HSE06 predicts that a substitutional Ta impurity at the Te site (TaTe) (3-fold site) in Ga2Te5 (space group I4/m) (on 1 of 20 sublattice sites) (remark: doubtful: it includes the strain energy of another functional's geometry) has a ΔE_sub of 3.4 eV.
HSE06 gives a substitutional W impurity at the Sc site (WSc) (next to 4 Ga, 3 Pd and 1 Rh) in Sc4RhPdGa2 (space group R-3m) (on 1 of 16 sublattice sites) a ΔE_sub of 2.5 eV.
r2SCAN+SOC gives Al substituting for Ga in La2GaTe (space group Cmcm) (1 in 8) (remark: doubtful: it includes the strain energy of another functional's geometry) a ΔE_sub of 0.5 eV.
PBEsol predicts that S substituting for O in Ti4Ni2O (space group Fd-3m) (1 in 4) has a ΔE_sub of 3.7 eV.
mBEEF gives a substitutional Mo impurity at the Mn site (MoMn) in Y2MnPt3Si4 (space group P-4m2) (on 1 of 4 sublattice sites) (remark: doubtful: it includes the strain energy of another functional's geometry) a ΔE_sub of -2.1 eV.
vdW-DF2 predicts that a substitutional La impurity at the Y site (LaY) in Y2PtCu4Ga3 (space group P-4m2) (on 1 of 8 sublattice sites) (remark: doubtful: it includes the strain energy of another functional's geometry) has a ΔE_sub of -0.1 eV.
r2SCAN+D3(BJ)-ATM predicts that a substitutional Cl impurity at the N site (ClN) (site 1 of 3) in HfZrCN (space group P3m1) (on 1 of 9 sublattice sites) has a ΔE_sub of 3.7 eV.
PBEsol predicts that a substitutional N impurity at the O site (NO) (site 1 of 4) in Zn2Si3O8 (space group C2/m) (on 1 of 24 sublattice sites) has a ΔE_sub of 4.5 eV.
r²SCAN gives W substituting for Cr in MoCr2 (space group Fd-3m) (1 in 16) a ΔE_sub of 0.3 eV.
PET-OMat-S (machine-learned potential) gives a substitutional P impurity at the Se site (PSe) (next to 3 Mo) in NbMoS3Se (space group Cm) (on 1 of 6 sublattice sites) (remark: doubtful: it includes the strain energy of another functional's geometry) a ΔE_sub of 1.3 eV.
WC gives a substitutional Ga impurity at the Zn site (GaZn) (site 5 of 5) in Mg3Zn5S5Te3 (space group P3m1) (on 1 of 15 sublattice sites) (remark: doubtful: it includes the strain energy of another functional's geometry) a ΔE_sub of 0.8 eV.
MACE-MPA-0 (machine-learned potential) predicts that Al substituting for In in AgCd2InS4 (space group I-42m) (1 in 5) has a ΔE_sub of -1.3 eV.
vdW-DF2 predicts that a substitutional Ge impurity at the C site (GeC) (site 2 of 3) in NbSi4C5 (space group I-4m2) (on 1 of 25 sublattice sites) (remark: doubtful: it includes the strain energy of another functional's geometry) has a ΔE_sub of 4.0 eV.
PBEsol gives a substitutional Zr atom (ZrCo) in hcp Co (space group P6_3/mmc) (on 1 of 36 sublattice sites) a ΔE_sub of 0.2 eV.
MACE-MPA-0 (machine-learned potential) gives a substitutional Te impurity at the Sb site (TeSb) in CsSnSb (space group P6_3mc) (on 1 of 8 sublattice sites) a ΔE_sub of -0.5 eV.
r2SCAN+SOC predicts that Bi substituting for Hf (4-fold site) in Hf3Ge2 (space group P4/mbm) (1 in 18) (remark: doubtful: it includes the strain energy of another functional's geometry) has a ΔE_sub of 3.3 eV.